DFT (r2SCAN) run on Cu4Lu4Se7S in Imm2 finished: ΔH_f = -1.19 eV atom⁻¹
DFT (r2SCAN) run on thallium ruthenium oxide (Tl4RuO4) in C2/m finished: ΔH_f = -0.76 eV atom⁻¹